{"compound": "beta-Si3N4", "system": "titanium-vacancy pair (Ti_Si–Vac_N), N sublattice position coordinated by 3 Si atoms, mean separation 1.74 Å, total spin magnetization 1 μB (charge state -2), 2 μB (charge state -3)", "method": "HSE06", "remark": "the spin is unsure; such values missed their lab check", "lattice relaxation energy in charge state -2, starting from the relaxed structure of charge state -3 [eV]": 0.68, "Huang–Rhys S of the final charge state -2 after a vertical transition at the geometry of charge state -3": 11, "effective phonon energy ħΩ in charge state -2, along the -2/-3 configuration coordinate [meV]": 50, "lattice relaxation energy in charge state -3, starting from the relaxed structure of charge state -2 [eV]": 0.63, "Huang–Rhys S of the final charge state -3 after a vertical transition at the geometry of charge state -2": 10, "effective phonon energy ħΩ in charge state -3, along the -2/-3 configuration coordinate [meV]": 49}
{"compound": "AlN", "system": "ruthenium interstitial defect (Ru_i), net charge +2 e", "method": "PBEsol", "smallest eigenvalue of the on-site force-constant matrix of Ru [eV/Å²]": 29.0, "on-site force constant of Ru along the intermediate principal axis [eV/Å²]": 41.4, "on-site force constant of Ru along the stiffest direction [eV/Å²]": 41.4}
{"compound": "TiSi", "space_group": "Pnma, No. 62", "system": "gold diffusion via vacancies, on the Ti site, paired with a V_Ti, axes b < c < a", "method": "optB86b-vdW on r2SCAN geometries", "remark": "not checked against measurements", "binding energy of the solute–vacancy pair (positive values mean binding) [eV]": 0.49}
{"compound": "aqueous conversion of [WO2(C4H4O5)(OH)]⁻ (octahedral, singlet, ligand bound by 1 alcohol O and 2 carboxyl O, protonated at carboxyl O) to [WO(C4H3O5)(OH)2]⁻ (octahedral, singlet, ligand bound by 1 alcohol O and 2 carboxyl O)", "system": "balanced by liquid water; ligand, in any protonation state: L-malate", "method": "ωB97M-V/SMD//B3LYP-D4 with 12 explicit outer waters and a learned potential's vibrations", "remark": "not checked against measurements; unsure by about 10 kJ/mol", "ΔG°(25 °C) [kJ mol⁻¹]": 29.0}
{"compound": "a-In-Ga-Zn-O (In:Ga:Zn = 1:3:6) containing an O_i defect", "system": "mean of the values at the individual sites", "method": "HSE06 + transition-state theory with r2SCAN prefactors", "remark": "a learned potential made the glass; not checked against measurements; it may sooner change its charge at some sites; a lower hop is often missed", "log₁₀(k/s⁻¹) for the lowest-barrier hop of the excess oxide ion, q = -2, 100 °C": 2.3, "log₁₀(k/s⁻¹) for the lowest-barrier hop of the excess oxide ion, q = -2, 250 °C": 5.3, "log₁₀(k/s⁻¹) for the lowest-barrier hop of the excess oxide ion, q = -2, 400 °C": 7.0}
{"compound": "aqueous conversion of [Y(C4H3O6)(H2O)6] (capped square antiprismatic, singlet, ligand bound by 1 alcohol O and 2 carboxyl O, protonated at alcohol O) to [Y(C4H3O6)(H2O)4] (capped trigonal prismatic, singlet, ligand bound by 1 alcohol O and 2 carboxyl O, protonated at alcohol O)", "system": "balanced by liquid water; ligand, in any protonation state: L-tartrate", "method": "PBE0-D3(BJ)/SMD//B3LYP-D4 with no outer waters", "remark": "not checked against measurements", "ΔG°(25 °C) [kJ mol⁻¹]": -19.8}
{"compound": "thermal ALD of ZrAl3 on the Al-terminated ZrAl3(110) surface of the D0₂₃ structure, with ZrI4, AlI3 and H2 as first, second and third reactants", "system": "doses: 10 Pa for 2 s then 100 Pa for 10 s then 100 Pa for 10 s, with 5 s purges", "method": "a mean-field microkinetic model on optB88-vdW//rev-vdW-DF2 (worse than guessing on published processes)", "remark": "this model missed its lab check; saturation is unsure, as dense layers rebuild the surface; etching; that may be false, as this functional puts deposition too far uphill; the amount may depend on the film's assumed reach", "net Al gain per ALD cycle at a substrate temperature of 300 °C [atoms/nm²]": -6.7, "net Zr gain per ALD cycle at a substrate temperature of 300 °C [atoms/nm²]": -2.2, "net Al gain per ALD cycle at a substrate temperature of 400 °C [atoms/nm²]": -11, "net Zr gain per ALD cycle at a substrate temperature of 400 °C [atoms/nm²]": -3.8}
{"compound": "CoSi", "space_group": "P213, No. 198", "system": "bound He–vacancy pair, with the vacancy on the Co site,, He neighbors: 7 Si + 6 Co, incl. vacancy formation energy, μ(He) from He(g), μ(Co) from elemental Co", "method": "r2SCAN", "remark": "not checked against measurements", "E_sol (no ZPE) [eV]": 3.49, "heat of solution with zero-point correction [eV]": 3.62}
{"compound": "aqueous-phase complexation reaction Hf(OH)4(H2O)2 + C6H9NO6 ⇌ Hf(C6H6NO6)(OH)(H2O)3 + 2 H2O", "system": "ligand, in any protonation state: nitrilotriacetate", "method": "LC-ωPBE-D3(BJ)/SMD//B3LYP-D4 with no outer waters", "remark": "not checked against measurements, and ωB97M-V/SMD's mean absolute error on binding constants is 9.3 log units", "log K value for the reaction at 25 °C": 22.2}
{"compound": "Re", "space_group": "P63/mmc, No. 194", "system": "under (0001)[2-1-10] shear, all other stress components relaxed", "method": "r2SCAN", "remark": "in r2SCAN the structure is unstable, or nearly so, even before it's strained", "strain along the plane normal under 14% shear [%]": 0.2, "strain along the plane normal under 17.5% shear [%]": 0.2}
{"compound": "diamond cubic Si", "space_group": "Fd-3m", "system": "Se on Si's site next to interstitial Cl, charge 0, spin 1/2, about Cs symmetry, nucleus: Si with 3 Si at 2.34 to 2.35 Å and 1 Se at 2.41 Å, 4.15 Å from the atom with the most spin", "method": "r2SCAN on HSE06 geometries", "remark": "probably depends on the cell's size; sensitive to the k-mesh; the isotropic part lacks core polarization", "²⁹Si isotropic hf coupling (Axx + Ayy + Azz)/3 [MHz]": -10.6, "²⁹Si anisotropic hyperfine parameter b (with A∥ = a + 2b) [MHz]": -6.22}
{"compound": "amorphous phase of InGaZnO4 (270 K/ps quench)", "system": "O atom (bonded to 4 Zn; 2.90 Å from the defect) at an O vacancy (charge +2; the missing O was bonded to 1 In, 1 Ga and 1 Zn; nearest metals Zn at 1.9 Å, In at 2.2 Å, Zn at 2.5 Å, Ga at 3.1 Å and Zn at 3.4 Å)", "method": "LAK on r2SCAN geometries", "remark": "such values missed their lab check; a learned potential made the glass; includes a lasting rearrangement of the glass", "¹⁷O quadrupole coupling C_Q (eQV_zz/h) [MHz]": 2.31}
{"compound": "(101)-oriented alpha-cristobalite SiO2 with 4.9 Q3 Si-OH surface sites per nm²", "system": "band of the Si-O stretch of OH bonded to Si (mixed with the bend of OH bonded to Si; motion of the slab's own bonds; the highest in wavenumber of 3 such; one mode per cell) at the reacting site after the step O-HfBr3* + H → O-HfBr2* + HBr (earlier: HfBr4 binds at O-H and loses Br as HBr), 1.6 nm² per periodic cell", "method": "rev-vdW-DF2", "remark": "not checked against measurements; the product may have lower forms", "infrared intensity I⊥ (per cell, field perpendicular to the surface plane) [km/mol]": 2.4}
{"compound": "adsorbed SiH4 on Si-terminated NbSi2(10-12) carrying 6.5 pre-adsorbed Br per nm²", "system": "slab cell with a surface area of 1.53 nm²", "method": "RPBE//rev-vdW-DF2", "remark": "the same calculation in rev-vdW-DF2 missed its lab check on clean surfaces; the surface itself rearranges; an adsorbed state may be short-lived; it binds differently on the clean surface", "ΔE_ads relative to the clean surface (positive = weaker adsorption) [eV]": 0.35}
{"compound": "vacancy on an O site near the interface of SiO2 with polar-face 4H-SiC (structure model 3)", "system": "0.7 Å into the amorphous SiO2 from interface 1, the Si face, (0001), of 4H-SiC against SiO2, total charge 0, reaction: among the atoms of Si-Si + H2, a step that breaks H-H and forms Si-H and Si-H", "method": "HSE06", "remark": "one path at one site in one model; a more direct path may be much lower; not checked against measurements", "forward barrier height [eV]": 1.25, "activation energy for the reverse reaction, Ea,r [eV]": 3.28}
{"compound": "4H-SiC", "space_group": "P63mc, No. 186", "system": "magnesium-phosphorus pair (Mg_Si–P_C), 4H polytype, charge -1, C3v symmetry, local vibrational mode: the 2nd highest of 5, mostly of atoms other than the defect's Mg", "method": "PBEsol at r2SCAN's lattice", "remark": "may lie within the host's longitudinal optical band", "harmonic frequency [cm⁻¹]": 950}